- gaseous CoCp(CO)(NCMe)⁻, doublet, in loosely held pieces, anion of: (acetonitrile)(carbonyl)(cyclopentadienyl)cobalt: ωB97X-D3(BJ) Hirshfeld atomic charge of Co -0.07 e, Hirshfeld spin population on the Co atom 1.31